First-principles data

Ge_2Si≡Ge• near SiO₂ on relaxed Si₀.₂₅Ge₀.₇₅(001), 0.5 Å into the Si0.25Ge0.75 from interface 2, total charge 0, reaction: Ge-H + HF → Ge-F + H2 by HSE06 (remark: one path at one site in one model; the products have a lower arrangement; not checked against measurements) → relative energy of the final state (zero = neutral passivated site alone + HF gas) 0.63 eV